DFT results

product complex of the gas-phase protolysis Rh(acac)3 + HCl → Rh(acac)2Cl + Hacac, singlet; Hacac: acetylacetone (enol), acac: acetylacetonate
functional: ωB97X-D3(BJ)
entropy at 298 K and 1 bar relative to the separated reactants: -126.1 J/(mol K)
total Hirshfeld charge on the first reactant's atoms: 0.21 e

ZnO(10-10)-supported Ag_5 (clean surface, wurtzite phase), unreacted with the surface
functional: rev-vdW-DF2
remark: the same calculation in r2SCAN+rVV10 missed its lab check; the heaped form may be barely stable, or a saddle
energy of the heaped or upright form less the flat-lying form: 0.48 eV